DFT results

We ran transition-state theory on optB88-vdW//r2SCAN+rVV10 on bis(2,4-dimethylpentadienyl)ruthenium adsorbed on amorphous MoO3 surface bearing 4.1 OH groups per square nanometer, a model of the native oxide on Mo metal (1.46 nm² supercell, gas pressure 10 Pa) (remark: not checked against measurements; a structure isn't fully relaxed; includes a surface proton's move; its electronic state is in doubt; one patch of a glass that a learned potential made; with estimated vibrations) and found that its log10 of the equilibrium fractional coverage by the intact molecule, ignoring reactions (250 °C) is -0.7. We ran optB88-vdW//r2SCAN+rVV10 on the reaction O-H* + MoCl5 → O-MoCl4* + HCl at a full inhibitor layer of phenol (bound by phenol + OH* → C6H5O* + H2O; 3.6 per nm²), less one molecule per cell, on amorphous Al2O3 surface bearing 7.2 OH groups per nm² (lateral cell area: 1.11 nm²) (remark: not checked against measurements; one patch of a glass that a learned potential made; the slab has a lower form) and found that its transition-state energy (relative to the separated reactants) is -0.46 eV, its activation barrier (from the adsorbed state) is 0.96 eV, its shift of the transition-state energy by the inhibitor (inhibited less uninhibited surface, each at its best site) is 0.76 eV, its reaction energy (from the separated reactants to the adsorbed products) is -1.00 eV and its reaction energy (from the separated reactants to the separated products) is -0.80 eV. We ran HSE06 hybrid DFT on F on O's site next to a vacancy of N in Si2N2O (space group Cmc21) (in its lowest form at each charge) (remark: not checked against measurements) and found that its transition level above valence band (-1/-2) is 4.88 eV, its pressure coefficient of the transition level's height above the valence band (-1/-2) is 26 meV/GPa and its pressure coefficient of the transition level's depth below the conduction band (-1/-2) is 32 meV/GPa. When the reaction 3/4 WSi2(s) + WOF4(g) → 1/2 SiO2(s) + 7/4 W(s) + SiF4(g) is calculated with r2SCAN+rVV10//rev-vdW-DF2 (remark: this method missed its lab check, putting depositions too far uphill), the electronic reaction energy is -4.62 eV, the reaction free energy with each gas at 1 bar (200 °C) is -4.40 eV, the reaction free energy with each gas at 1 bar (300 °C) is -4.36 eV and the reaction free energy with each gas at 1 bar (400 °C) is -4.33 eV. When SiH4 adsorbed on bare anatase TiO2(001) (coverage 0.78 per nm², reacted: split into SiH3 (on O) and H (on Ti), 1 Si-H bond opened) is calculated with rev-vdW-DF2//r2SCAN+rVV10 (remark: not checked against measurements; the real surface's reconstruction is left out; other products may be lower), the reactive adsorption energy from the gas (negative if exothermic) is -1.17 eV. We ran r2SCAN+rVV10//rev-vdW-DF2 on SiHF3_ads → SiF3_ads + H_ads on silicon-terminated tetragonal WSi2(112) (remark: not checked against measurements) and found that its reaction energy (each species adsorbed separately) is -1.26 eV. We ran HSE06-D3(BJ)//r2SCAN+rVV10 with a ωB97M-V cluster correction on the reaction SnCl4(g) + H* → SnCl3* + HCl(g) (exchange with a surface group; the two bonds swap partners) at a surface Si atom on H-covered Si(111) (1.15 nm² cell) (remark: not checked against measurements; other bonds change too) and found that its activation barrier (from the adsorbed state) is 2.01 eV, its transition-state energy (relative to the separated reactants) is 1.57 eV, its reverse barrier (from the adsorbed products) is 2.18 eV and its overall barrier (largest rise from any state to a later one, desorption included) is 2.01 eV. When the reaction SiH2Cl* → SiHCl* + H* (decomposition of an adsorbed fragment; the group's H moves to a surface Si atom that is three or more bonds from its site, and its Si atom bonds to a surface Si atom that is two bonds from its site) at the two atoms of one dimer (Si-SiH2Cl and Si-Cl) on otherwise clean Si(001)-2×1, with one Ge atom just under the site (2.36 nm² cell) is calculated with rev-vdW-DF2//r2SCAN+rVV10 (remark: r2SCAN+rVV10 missed its lab check on barriers; a bare dimer is flat rather than buckled in some state; a lower path may exist; a spin crossing wasn't calculated; its electronic state is in doubt), the activation barrier is 1.05 eV and the reverse barrier is 1.45 eV. When a free pair of neutral lithium and oxygen atoms (lowest electronic state found, relative to the separated-atom limit) is calculated with scalar-relativistic LDA (remark: not checked against measurements), the interaction energy (0.25 Å apart) is 394.7 eV, the interaction energy (0.3 Å apart) is 257.7 eV, the interaction energy (0.35 Å apart) is 173.8 eV, the interaction energy (0.4 Å apart) is 120.9 eV, the interaction energy (0.45 Å apart) is 86.65 eV and the interaction energy (0.5 Å apart) is 64.04 eV. We ran rev-vdW-DF2//r2SCAN+rVV10 on the reaction O-H* + SiMe3(OMe) → O-SiMe3* + MeOH (first ligand exchange) on hydroxylated m-HfO2(-111) with 2.3 terminal and 2.3 bridging OH groups per nm² (1.31 nm² slab cell) (remark: not checked against measurements) and found that its adsorption energy before reaction (negative if bound) is -1.10 eV, its reaction energy (from the separated reactants to the separated products) is 0.07 eV, its reaction energy (from the separated reactants to the separated products, at the best site found) is -0.43 eV, its reaction energy (from the separated reactants to the adsorbed products, before desorption) is -0.91 eV and its desorption energy of the gaseous product is 0.98 eV. When H interstitial in an amorphous In-Ga mixed oxide (In:Ga = 2:1 by moles of metal) (average of all samples) is calculated with HISS + transition-state theory with r2SCAN prefactors (remark: a learned potential made the glass; the activation energy is too high, to judge by measurements), the log10 of the defect's diffusivity in cm²/s (charge +1, at 100 °C) is -20.0, the log10 of the defect's diffusivity in cm²/s (charge +1, at 200 °C) is -15.9, the log10 of the defect's diffusivity in cm²/s (charge +1, at 300 °C) is -13.3 and the log10 of the defect's diffusivity in cm²/s (charge +1, at 400 °C) is -11.5. We ran optB88-vdW//r2SCAN+rVV10 on the reaction Ru(tmm)(CO)3 → Ru(tmm)(CO)2* + CO* (Ru(tmm)(CO)3 = tricarbonyl(trimethylenemethane)ruthenium) at a full inhibitor layer of aniline (bound by aniline → C6H6N* + H*; 4.5 per nm²), less one molecule per cell, on pristine C54-TiSi2(001) (lateral cell area: 1.57 nm²) (remark: not checked against measurements; a spectator ligand has slipped on or left its metal; from a constrained structure, not a true saddle; other bonds change too; the inhibitors move aside, over an unknown barrier; the slab has a lower form; the top may be a constrained point on the way into the layer) and found that its transition-state energy (relative to the separated reactants) is 0.76 eV, its activation barrier (from the adsorbed state) is 1.59 eV and its shift of the transition-state energy by the inhibitor (inhibited less uninhibited surface, each at its best site) is 2.94 eV.